DFT results

indium gallium oxide (amorphous, 2 In per 1 Ga), O atom (bonded to 4 In; 3.58 Å from the defect) at an O vacancy (charge 0; the missing O was bonded to 2 In and 1 Ga; nearest metals In at 1.7 Å, Ga at 1.9 Å, In at 2.4 Å, In at 3.4 Å and In at 3.4 Å) by HSE06 on r²SCAN geometries (remark: such values missed their lab check; a learned potential made the glass; it may ionize in a larger cell) => oxygen-17 quadrupolar coupling C_Q 2.99 MHz
a-In–Ga–Zn–O with cation ratio In:Ga:Zn = 1:2:1, O atom (bonded to 1 In, 1 Ga and 2 Zn; 3.18 Å from the defect) at an O vacancy (charge 0; the missing O was bonded to 2 Ga and 2 Zn; nearest metals Ga at 1.3 Å, Zn at 1.8 Å, Zn at 2.0 Å, Ga at 2.4 Å and Ga at 3.2 Å) by LAK on r²SCAN geometries (remark: such values missed their lab check; a learned potential made the glass; includes a lasting rearrangement of the glass) => oxygen-17 quadrupolar coupling C_Q 2.75 MHz
amorphous In-Zn oxide (In:Zn = 1:3), O atom (bonded to 1 In and 3 Zn; 2.61 Å from the defect) at interstitial H (charge -1; as H on metal; nearest metals Zn at 1.6 Å, Zn at 2.4 Å, Zn at 2.4 Å, Zn at 2.7 Å and Zn at 3.2 Å) by LAK on r²SCAN geometries (remark: such values missed their lab check; a learned potential made the glass; usually not the lowest form at this charge; includes a lasting rearrangement of the glass; the sign means little, as η is near 1) => oxygen-17 quadrupolar coupling C_Q -1.71 MHz
amorphous In-Zn oxide (In:Zn = 5:1), O atom (bonded to 4 In at 2.13 to 2.28 Å), defect-free, quenched sample 3 by r²SCAN (remark: such values missed their lab check; a learned potential made the glass) => oxygen-17 quadrupolar coupling C_Q 3.58 MHz, asymmetry ηQ of the quadrupole coupling tensor 0.79
a-In–Ga–Zn–O with cation ratio In:Ga:Zn = 1:4:1, O atom (bonded to 3 Ga at 1.81 to 1.97 Å), defect-free, quenched sample 8 by HSE06 on r²SCAN geometries (remark: such values missed their lab check; a learned potential made the glass) => oxygen-17 quadrupolar coupling C_Q 4.05 MHz
amorphous InGaZnO4 of low density (5.53 g/cm³), O atom (bonded to 1 Ga and 2 Zn; 3.01 Å from the defect) at an O vacancy holding one H (charge -1; as H on metal; the missing O was bonded to 1 Ga and 2 Zn; nearest metals Zn at 1.2 Å, Zn at 1.8 Å, Ga at 1.9 Å, Zn at 3.3 Å and Ga at 3.8 Å) by r²SCAN (remark: such values missed their lab check; a learned potential made the glass; it may ionize in a larger cell; metals trap two of the electrons, and in HSE06 such forms are almost never as stable as charge +1) => oxygen-17 quadrupolar coupling C_Q 5.36 MHz, asymmetry ηQ of the quadrupole coupling tensor 0.71
amorphous Ga2O3 (a-Ga2O3), O atom (bonded to 3 Ga at 1.87 to 1.98 Å), defect-free, quenched sample 6 by r²SCAN (remark: such values missed their lab check; a learned potential made the glass) => oxygen-17 quadrupolar coupling C_Q -2.72 MHz, asymmetry ηQ of the quadrupole coupling tensor 0.61
a-In–Ga–Zn–O with cation ratio In:Ga:Zn = 2:3:1, O atom (bonded to 2 In and 2 Zn at 1.90 to 2.23 Å), defect-free, quenched sample 3 by r²SCAN (remark: such values missed their lab check; a learned potential made the glass) => oxygen-17 quadrupolar coupling C_Q 1.37 MHz, asymmetry ηQ of the quadrupole coupling tensor 0.36
gallium zinc oxide (amorphous, 2 Ga per 1 Zn), O atom (bonded to 3 Ga; 2.85 Å from the defect) at interstitial H (charge -1; as H on metal; nearest metals Zn at 1.6 Å, Ga at 1.9 Å, Ga at 2.9 Å, Ga at 2.9 Å and Ga at 3.0 Å) by HSE06 on r²SCAN geometries (remark: such values missed their lab check; a learned potential made the glass; usually not the lowest form at this charge) => oxygen-17 quadrupolar coupling C_Q 5.41 MHz
indium gallium oxide (amorphous, 1 In per 1 Ga), O atom (bonded to 1 In and 2 Ga; 3.69 Å from the defect) at interstitial H (charge +1; as a hydroxyl; nearest metals Ga at 2.3 Å, Ga at 2.4 Å, Ga at 2.7 Å, Ga at 2.8 Å and In at 2.9 Å) by r²SCAN (remark: such values missed their lab check; a learned potential made the glass) => oxygen-17 quadrupolar coupling C_Q 5.39 MHz, asymmetry ηQ of the quadrupole coupling tensor 0.36
amorphous In-Zn oxide (In:Zn = 1:2), O atom (bonded to 1 In and 3 Zn; 3.18 Å from the defect) at an O vacancy holding two H (charge 0; as two H on metals; the missing O was bonded to 2 In and 2 Zn; nearest metals Zn at 1.9 Å, In at 2.4 Å, Zn at 2.6 Å, In at 2.8 Å and Zn at 3.0 Å) by LAK on r²SCAN geometries (remark: such values missed their lab check; a learned potential made the glass) => oxygen-17 quadrupolar coupling C_Q -2.22 MHz
gallium zinc oxide (amorphous, 1 Ga per 1 Zn), O atom (bonded to 2 Ga and 1 Zn; to 3 Ga without the defect; 3.99 Å from the defect) at interstitial H (charge -1; as a hydroxyl; nearest metals Zn at 2.2 Å, Zn at 2.3 Å, Zn at 2.4 Å, Zn at 2.5 Å and Zn at 2.8 Å) by LAK on r²SCAN geometries (remark: such values missed their lab check; a learned potential made the glass; metals trap two of the electrons; includes a lasting rearrangement of the glass) => oxygen-17 quadrupolar coupling C_Q -4.07 MHz
indium zinc oxide (amorphous, 1 In per 5 Zn), O atom (bonded to 4 Zn; 2.77 Å from the defect) at an O vacancy (charge 0; the missing O was bonded to 4 Zn; nearest metals Zn at 1.7 Å, Zn at 1.8 Å, Zn at 1.9 Å, Zn at 2.1 Å and Zn at 3.2 Å) by r²SCAN (remark: such values missed their lab check; a learned potential made the glass; it may ionize in a larger cell) => oxygen-17 quadrupolar coupling C_Q -2.07 MHz, asymmetry ηQ of the quadrupole coupling tensor 0.72
amorphous In-Ga-Zn oxide (In:Ga:Zn = 4:1:1), O atom (bonded to 1 In, 1 Ga and 1 Zn; 3.97 Å from the defect) at interstitial H (charge -1; as H on metal; nearest metals In at 1.9 Å, In at 2.0 Å, In at 2.7 Å, In at 2.9 Å and In at 3.5 Å) by r²SCAN (remark: such values missed their lab check; a learned potential made the glass; usually not the lowest form at this charge) => oxygen-17 quadrupolar coupling C_Q 4.19 MHz, asymmetry ηQ of the quadrupole coupling tensor 0.39
gallium zinc oxide (amorphous, 5 Ga per 1 Zn), O atom (bonded to 3 Ga; 3.02 Å from the defect) (the higher in coupling of 2 such) at an O vacancy with one H 2.0 Å away (charge -1; as H on metal; the missing O was bonded to 3 Ga; the metals nearest to the vacant site are Ga at 1.2 Å, Ga at 1.5 Å, Ga at 2.9 Å, Ga at 3.3 Å and Ga at 3.5 Å) by HSE06 on r²SCAN geometries (remark: such values missed their lab check; a learned potential made the glass; metals trap two of the electrons; includes a lasting rearrangement of the glass) => oxygen-17 quadrupolar coupling C_Q 6.29 MHz
amorphous In2O3 (a-In2O3), O atom (bonded to 3 In; 2.71 Å from the defect) at an O vacancy holding one H (charge -1; as H on metal; the missing O was bonded to 4 In; nearest metals In at 1.9 Å, In at 2.2 Å, In at 2.4 Å, In at 2.4 Å and In at 3.4 Å) by LAK on r²SCAN geometries (remark: such values missed their lab check; a learned potential made the glass; it may ionize in a larger cell; metals trap two of the electrons, and in HSE06 such forms are almost never as stable as charge +1; includes a lasting rearrangement of the glass) => oxygen-17 quadrupolar coupling C_Q 4.41 MHz